First-principles data

Crystal, Theory, Remark, Result
the gas-phase insertion IrH(CO)4 + SiF2 → Ir(SiHF2)(CO)4, ωB97X-D3(BJ), -, R_Ir–H (reacting bond in reactant 1) 1.62 Å; Mayer bond order of the reacting Ir-H bond in the first reactant 0.76; Hirshfeld stockholder charge of the first reactant's iridium atom -0.02 e
the gas-phase ligand exchange IrHF5 + BH3 → IrH2F4 + BH2F, ωB97X-D3(BJ), "a species has a lower, rearranged form", Ir-H bond length in the first product (bond formed by the reaction) 1.54 Å; first-product Mayer bond order for the newly created Ir–H bond 0.81; Ir Hirshfeld charge (first product) 0.66 e